With r2SCAN, we obtain for the point defect Mo_Fe (site 1 of 4) in Fe8 Sc1 Ti3 [R3m] (1-in-24 replacement) (remark: doubtful) a density of states within about 0.4 eV of the Fermi level of 0.600 states/eV per atom, a spin polarisation near the Fermi level of -5.88 %, a net spin moment of the cell of 38.86 μB and a largest spin moment on one atom of 2.588 μB.